Density, by material and method

U2SbN2 (I4/mmm). Calculations give 11.21 g/cm³ with r2SCAN+rVV10, 11.25 g/cm³ with DFT-PBE, 11.78 g/cm³ with DFT-PBEsol and 11.04 g/cm³ with DFT-r2SCAN. Experiment gives 11.116 g/cm³ ((Na0.25Bi0.75)2O2Cl type, X-ray density).

La2NiO4 (Fmmm). Calculations give 7.01 g/cm³ with DFT-PBE, 7.098 g/cm³ with DFT-r2SCAN and 7.322 g/cm³ with DFT-PBEsol. Measurements give 7.02 g/cm³ (powder, 298 K, from literature cell parameters, X-ray density).

Bi2Fe4O9 (Pbam). Calculations give 6.52 g/cm³ with r2SCAN+rVV10, 6.35 g/cm³ with r2SCAN+U, 6.44 g/cm³ with r2SCANh, 6.41 g/cm³ with DFT-r2SCAN and 6.36 g/cm³ with DFT-HSE06. Experiment gives 6530 kg/m³, or 6.53 g/cm³ and 6.51 g/cm³ (orthorhombic, ceramic).

Tl4Sn5S12 (P-1). Calculations give 5.57 g/cm³ with r2SCAN+rVV10. In the lab it is 5.57 g/cm³ (triclinic, calculated from X-ray cell).